{"compound": "Zr3Si2", "space_group": "P4/mbm", "method": "r²SCAN", "heat of formation [eV per atom]": -0.93, "experiment": "formation enthalpy = -92 kcal/mol (tetragonal)"}
{"compound": "L12 Zr3In", "method": "r²SCAN+rVV10", "density ρ [g cm⁻³]": 7.33, "energy relative to competing phases [meV atom⁻¹]": -44, "cohesive energy of the solid [eV per atom]": 5.46, "Fermi-level density of states [per eV per atom]": 0.69}
{"compound": "CuGaF4", "space_group": "P21/c", "method": "HSE", "calculated lowest direct bandgap [eV]": 2.84, "calculated band gap in the presence of spin-orbit coupling [eV]": 2.82}
{"compound": "Ni17O4(AsO6)2(AsO4)4", "space_group": "P2/m", "method": "r²SCAN+U", "density ρ [g cm⁻³]": 5.76, "energy relative to competing phases [meV atom⁻¹]": -7}
{"compound": "Sc3Se3S", "space_group": "I4132", "method": "r²SCAN", "density ρ [g cm⁻³]": 4.35, "energy relative to competing phases [meV atom⁻¹]": 28, "cohesive energy of the solid [eV per atom]": 5.23, "Fermi-level density of states [per eV per atom]": 0.41}
{"compound": "HfGeBr4Cl2", "space_group": "Cm", "method": "r²SCAN", "volume per atom [Å^3/atom]": 36.5}
{"compound": "As2TeO8", "space_group": "C2/m", "system": "temperature: 300", "method": "Boltzmann equation in r²SCAN+rVV10", "direction-averaged lattice contribution to the thermal conductivity at 300 K from Boltzmann transport theory at the r2SCAN level [W m-1 K-1]": 15.81, "lowest directional κ_L at 300 K (r2SCAN+vdW) [W m-1 K-1]": 2.64, "κ_ph anisotropy ratio (max/min, 300 K, r2SCAN-BTE)": 8.84, "mean fractional phonon linewidth ⟨Γ/ω⟩ at T = 300 K from vdW-corrected r²SCAN [%]": 1.7, "ratio of coherence conductivity κ_c to total lattice thermal conductivity κ_L at 300 K (BTE with the r2SCAN functional) [%]": 2.00}
{"compound": "SrTa4O8", "space_group": "Pmm2", "method": "r²SCAN", "heat of formation [eV per atom]": -2.93}
{"compound": "CsIn2SbAs", "space_group": "R-3m", "method": "r²SCAN+rVV10", "net magnetic moment μ [Bohr magnetons per atom]": 0.00}
{"compound": "Ba2CaLa2Ce3O12", "space_group": "Amm2", "method": "r²SCAN", "net magnetic moment μ [Bohr magnetons per atom]": 0.00}
{"compound": "Ba3CaCe4As8", "space_group": "R-3m", "method": "r²SCAN+rVV10", "incompressibility [GPa]": 59}
{"compound": "AlMoO4", "space_group": "C2/m", "method": "r²SCAN with independent particles and G0W0's gap, where absorption reaches 1 per μm", "remark": "by direct transitions alone, 0.18 eV above the indirect gap", "threshold energy hν for an absorption coefficient of 1 per micron [eV]": 2.48}